Calculated properties

F-modified Mo(110) (4.8 F nm⁻² added to the bare surface), recoil ejection of MoF2 from the surface, kick along the outward normal to the group MoF2 as a whole with ligands that it shared with its neighbours, which has 10 Mo-Mo and 4 F-Mo bonds to the surface and whose Mo lies 1.37 Å below the highest atom, 0.84 nm² cell at 0 K by PBEsol on r2SCAN geometries (remark: the same calculation in r2SCAN missed its lab check on differences between elements' cohesive energies) => unrelaxed binding energy of MoF2 (cost of removal as a neutral unit, all atoms fixed) 11.88 eV
co-substituted layered hexagonal Al0.75Sc0.25N (no buckling allowed) with Be at a cation fraction of 2.08% and O at an anion fraction of 2.08%, cell and ions relaxed to zero stress, single Al35Sc12BeN47O SQS cell by HSE06 on r2SCAN+rVV10 geometries (remark: not checked against measurements) => relative energy (wurtzite phase = 0) 115.9 meV per formula unit
reactant-side complex (gas-phase protolysis, Rh(CH3O)2Cl + CH3OH → Rh(CH3O)3 + HCl), in the singlet electronic state by ωB97X-D3(BJ) => H–Cl distance (bond formed in the reaction) 3.53 Å, Mayer bond order of the H–Cl bond formed in the reaction 0.00
CH3NH2 on the (001) face of Al/Cu-terminated η2-CuAl in the b < c < a setting by rev-vdW-DF2 => zero-point energy change on adsorption (ΔZPE) 0.08 eV, q_Bader(ads) -0.09 e, work function shift on adsorption at 1 adsorbate per 1.23 nm² -0.70 eV, highest adsorbate normal-mode frequency (harmonic approximation) 3358 cm⁻¹